formula, symmetry, theory, remark, ΔH_mix relative to MgO2 (Pa-3) and CaO2 (Pa-3) [meV per atom]
monoclinic CaMgO4, "P21/c, #14", r2SCAN+rVV10, doubtful: it includes the strain energy of another functional's geometry, 21.11